Calculated properties

Crystal & Symmetry & System & Method & Result \\
\hline
hexagonal cobalt & P63/mmc & step kink (close-packed steps, A/B alternating) on the (0001) surface, vicinal model: unreconstructed (-1 3 -2 18), interkink distance = 6.1 Å, terrace width = 7.7 Å, A and B steps averaged, Co site average for coordination 6 within 2.92 Å & PBEsol & atomic shift from the bulk-truncated position perpendicular to the vicinal plane (positive toward the vacuum) -0.14 angstrom; average bond length change relative to bulk -2.8 %; occupied d-band center relative to the Fermi level -2.02 eV; atomic magnetic moment 1.87 μB \\
cubic platinum & Fm-3m & non-close-packed step running along [11-2] on the (111) surface, vicinal (243), 8.3 Å terraces, step height 1 ML, no reconstruction, Pt site with CN = 6 for r_cut = 3.32 Å & PBEsol & atomic shift from the bulk-truncated position perpendicular to the vicinal plane (positive toward the vacuum) -0.22 angstrom; average bond length change relative to bulk -3.8 %; occupied d-band center relative to the Fermi level -2.54 eV \\
cubic tungsten & Im-3m & step edge parallel to [-111] between (211) terraces, vicinal (523), 11.2 Å terraces, step height 1 ML, no reconstruction, W site with CN = 10 for r_cut = 3.28 Å & PBEsol & atomic shift from the bulk-truncated position perpendicular to the vicinal plane (positive toward the vacuum) -0.09 angstrom; average bond length change relative to bulk -1.7 %; occupied d-band center relative to the Fermi level -2.48 eV \\